According to DFT (PBEsol), the (110) Cu2HgGeSe2Te2 surface in Fmm2, no. 42 (6.0 Å thick) has a surface energy of 0.49 J/m².

At the DFT-LDA level, Cs2SrSn2S4 in C2/m, no. 12 shows a calculated band gap of 0.82 eV.

At the optB88-vdW level, Hf_Sr in SrZn4Ge3 in P4/mmm, no. 123 (25% Hf doping) shows a density of states within about 0.4 eV of the Fermi level of 0.264 states/eV per atom.

According to N12, Rh4Cu5 in I4/mmm, no. 139 has a density of states within about 0.4 eV of the Fermi level of 1.096 states/eV per atom.

At the PET-OMat-S (machine-learned potential) level, the (110) Ta2MoPd surface in P4/mmm, no. 123 (4.6 Å thick) shows a surface energy of 2.04 J/m².

According to HSE06 hybrid DFT, Cu substituting for Zn in ZnV2O4 in I41/amd (1 in 4) (remark: not the ground state) has a net spin moment of the cell of 15 μB and a largest spin moment on one atom of 1.852 μB.

At the PBEsol+U level, the (10-10) 2H-copper aluminum oxide surface in P63/mmc, no. 194 (9.9 Å thick) (remark: doubtful: it includes the strain energy of another functional's geometry) shows a surface energy of 1.29 J/m².

According to DFT (PBEsol), Al substituting for Si in Fe2GeSi in P4/mmm (1 in 8) (remark: doubtful: the average over energy may be far from the value at the Fermi level itself, and can even change the other way) has a density of states within about 0.4 eV of the Fermi level of 0.376 states/eV per atom.

At the r2SCAN meta-GGA level, MgLaSc2Pd4 in R-3m, no. 166 shows a density of states within about 0.2 eV of the Fermi level of 0.651 states/eV per atom.

According to HSEsol+SOC, Ta5C2N3 in Cm, no. 8 has a density of states within about 0.4 eV of the Fermi level of 0.383 states/eV per atom.

At the r2SCAN+rVV10 level, Cu_Sn in chalcopyrite zinc tin arsenide (substituted fraction x = 1/10) shows a calculated widest gap near the Fermi level of 0.326 eV and a calculated gap between filled and empty levels of 0.000 eV. In experiments on undoped ZnSnAs2 (chalcopyrite, I-42d), the band gap is 0.73 eV (300 K).

At the r2SCAN meta-GGA level, V_Ru (q = 0) (next to 6 Ru, 1 Sb and 7 Ti) in Ti5Ru6Sb in Immm, no. 71 (simulation box of 24 atoms) (remark: doubtful: the average over energy may be far from the value at the Fermi level itself, and can even change the other way) shows a density of states within about 0.4 eV of the Fermi level of 0.226 states/eV per atom.

At the SevenNet-l3i5 (machine-learned potential) level, Xe_i (q = 0) in Sr2IrCu3Ga4 in P-4m2, no. 115 (30-atom simulation cell, with respect to the elemental phases) shows a defect formation energy of 4.02 eV.

At the r2SCAN meta-GGA level, Sb_Sn in Zr3Ti3Sn2Si in P-62m, no. 189 (16.7% Sb doping) shows a lattice constant a of 7.266 Å, a lattice constant c of 3.894 Å, a mean distance from the doped site to its 9 nearest neighbours of 2.941 Å and a change in volume per atom of -0.187 %.

According to r2SCAN+D3(BJ), ordered HfS1.5Se0.5 in P21/m, no. 11 has a lattice constant a of 6.334 Å, a lattice constant b of 3.661 Å and a lattice constant c of 11.98 Å.

According to WC, the (100) RbO2F2 surface in C2/m, no. 12 (10.0 Å thick) (remark: doubtful: it includes the strain energy of another functional's geometry) has a surface energy of 0.08 J/m².

According to MACE-MPA-0 (machine-learned potential), Sb_Si (site 2 of 2) in Mg3Y2Si3N8 in Pm, no. 6 (substituted fraction x = 1/6) has a substitution energy of 4.27 eV.

According to AM05, a neutral Mg-on-Cd antisite in Mg2CdZnTe4 in R3m (32-atom cell, from the pure elements) (remark: doubtful: it includes the strain energy of another functional's geometry) has a defect formation energy of -0.79 eV.

According to PET-OMat-S (machine-learned potential), FePd2SeS in Ima2 has a volume of 15.4 Å³ per atom.

According to r2SCAN+rVV10+SOC, Mo3Pd13 in Amm2, no. 38 has a density of states within about 0.4 eV of the Fermi level of 0.852 states/eV per atom.

At the r2SCAN+SOC level, the (110) MgRh2Al surface in P4/mmm, no. 123 (6.4 Å thick) (remark: doubtful) shows a density of states within about 0.2 eV of the Fermi level of 0.563 states/eV per atom.

According to r2SCAN+D3(BJ), TaW3S5Se3 in Pm has a density of states within about 0.4 eV of the Fermi level of 0.210 states/eV per atom.

At the DFT (PBEsol) level, the (100) La4In2O surface in I4/mmm, no. 139 (12.2 Å thick) shows a density of states within about 0.2 eV of the Fermi level of 1.063 states/eV per atom.

According to rMS-RPBEl, Pd9Cu2Zn in P4/mmm, no. 123 has a density of states within about 0.4 eV of the Fermi level of 0.890 states/eV per atom.

At the rVV10 level, a sheet of TaNiTe2 in Pmna (2 layers) shows a cleavage energy of 0.49 J/m².

At the r2SCAN meta-GGA level, Hf3GeN2 in P63/mmc shows a density of states within about 0.4 eV of the Fermi level of 0.291 states/eV per atom.

According to PET-OMAD-S (machine-learned potential), V_Pd (q = 0) (site 3 of 3) in Pd5Au2Ag in Pbam, no. 55 (32-atom simulation cell, with respect to the elemental phases) has a defect formation energy of 1.28 eV.

According to DD-RSH-CAM, ordered In0.6Ga0.4P in C2, no. 5 has a calculated widest gap near the Fermi level of 1.803 eV and a calculated gap between filled and empty levels of 1.803 eV.

According to r2SCAN meta-GGA, Ca substituting for Y (next to 6 Ag and 4 Au) in Y2AuAg3 in P4mm (1 in 8) has a substitution energy of 0.49 eV.

At the DFT (PBEsol) level, the (100) surface of SrMg2PtGa in I4mm (8.7 Å film) shows a work function of 3.43 eV.

At the DFT (PBEsol) level, the (100) Ti3SnC surface in P4/mbm, no. 127 (11.8 Å thick) shows a surface energy of 2.25 J/m².

According to DFT (PBEsol), the (110) Hf2CN surface in P4/nmm, no. 129 (6.8 Å thick) has a surface energy of 1.80 J/m².